Computed values

cubic actinium silver oxide AcAgO₃ in Pm3̄m, #221 by r²SCAN => net moment 0.00 μB/atom
tetragonal lanthanum zirconium germanide LaZrGe in I4/mmm, #139 by r²SCAN => net moment 0.53 μB/atom
tetragonal titanium tetrafluoride in I4₁22, #98 by r²SCAN => net moment 0.00 μB/atom
hexagonal titanium lead carbide Ti₂Pb₂C in P6₃/mmc, #194 by PBE => net moment 0.00 μB/atom
orthorhombic calcium zirconium oxide Ca₂ZrO₄ in Pbam, #55 by r²SCAN => net moment 0.00 μB/atom
tetragonal lithium manganese(III) oxide in I4₁/amd, #141 by r2SCAN+U+rVV10 => net moment 0.00 μB/atom
monoclinic K₂Fe₃O₂F₇ in C2, #5 by r2SCAN+U => net moment 0.00 μB/atom
hexagonal gadolinium palladium arsenide GdPdAs in P6₃mc, #186 by r²SCAN (remark: the magnetic order is undecided) => net moment 2.34 μB/atom
monoclinic iron ruthenium oxide FeRuO₄ in P2₁/c, #14 by r2SCAN+U => net moment 0.00 μB/atom
cubic Mn-Co-Ru compound MnCo₂Ru in F4̄3m, #216 by r²SCAN => net moment 2.19 μB/atom
Cs2AgBiBr6 in P4/mmm by HSEsol => net moment 0.00 μB/atom
CaAg2Ge2 in I4/mmm by r²SCAN => net moment 0.00 μB/atom